Simulation summary

As5 Ge1 [C2/m]; PBEsol+D3(BJ) (remark: doubtful: it includes the strain energy of another functional's geometry); enthalpy of mixing ΔH_mix with respect to pure R-3m germanium and R-3m arsenic -19.64 meV per atom
BaSrIrGa [R3m], (11-20) surface, 6.5 Å film; r²SCAN; density of states within about 0.2 eV of the Fermi energy 0.765 states/eV per atom
A15 V3Au, Ga(V) center, 1 in 24; PBEsol; density of states within about 0.4 eV of the Fermi energy 1.289 states/eV per atom
Ga1 Zn4 [C2/m]; PET-OMAD-S (machine-learned potential); volume 15 A^3/atom
Mn2GeO4, (010) film, about 14 Å thick, with Zn for the outermost Mn; PBEsol; average nearest-neighbour interatomic distance 1.935 Å; z_max − z_min of the atomic positions 12.45 Å; distance from a substituent to the closest unsubstituted atom of the slab 1.897 Å
Ca2CoNiN2 [P42/mnm], O substituting for N, 1 in 8; PBEsol; density of states within about 0.4 eV of the Fermi energy 0.489 states/eV per atom; DOS spin polarization near EF -0.90 %; total spin moment per cell 3.404 μ_B; maximum site-projected spin moment 1.102 μ_B
Sc3Ge4 [Cmcm], neutral Ge-on-Sc antisite (8-fold site), 42-atom cell; HSE06; density of states within about 0.4 eV of the Fermi energy 0.291 states/eV per atom
TaAu2Cu [P4mm]; EAM (force field); lowest optical phonon frequency at Γ (imaginary shown as negative) 58.28 cm^-1
Li3SbO4 [P2/c], (110) surface, 7.6 Å film; LDA; surface energy σ 1.9 J/m2
Ag2 Mg6 Rh1 [P-3m1], Ag(Mg)^{×} center (next to 4 Ag, 7 Mg and 3 Rh), 36-atom cell; HSE06; density of states within about 0.4 eV of the Fermi energy 0.309 states/eV per atom
ordered Mg0.2Cd0.4Hg0.4S [Imm2], S(i)^{×} center, 30-atom cell; r²SCAN; calculated width of the largest electronic gap close to EF 0.891 eV; calculated HOMO-LUMO gap 0.891 eV
Nb1 Se1 Si1 [P4/nmm], V(Se)^{×} center, 48-atom cell; rVV10; density of states within about 0.4 eV of the Fermi energy 0.471 states/eV per atom
Ba1 Ca1 Zn1, (110) surface slab, about 11 Å thick; HSE06; density of states within about 0.2 eV of the Fermi energy 0.807 states/eV per atom
Au1 Pt2 Zn7(11-20) surface [P3m1], 4.3 Å film; PBEsol (remark: doubtful); density of states within about 0.2 eV of the Fermi energy 0.346 states/eV per atom
Au1 Mo1 Zr2(110) surface [P4/mmm], 4.8 Å film; optB88-vdW (remark: doubtful: it includes the strain energy of another functional's geometry); surface energy σ 1.8 J/m2
Y2NiIn [P4/mmm], (110) surface, 4.8 Å film; r²SCAN; average nearest-neighbour interatomic distance 2.735 Å; film thickness t from the outermost nuclear positions 2.590 Å; min. internuclear distance 2.569 Å